DFT results

With crystal optics for second-harmonic generation (r2SCAN's bands, shifted to HSE06's gap), we obtain for LiCdBS3 [P1, no. 1] (wavelength: 1550) a spatial walk-off in the optimum phase-matching direction for SHG of 1550 nm light of 5.0 deg, a birefringence Δn at 1550 nm of 0.256 and a shortest phase-matched second-harmonic wavelength of 337 nm. With crystal optics for second-harmonic generation (r2SCAN+rVV10's bands, shifted to HSE06's gap), we obtain for SrICl3 [R3m] (wavelength: 1550) a spatial walk-off in the optimum phase-matching direction for SHG of 1550 nm light of 3.7 deg, a birefringence Δn at 1550 nm of 0.202 and a shortest phase-matched second-harmonic wavelength of 478 nm.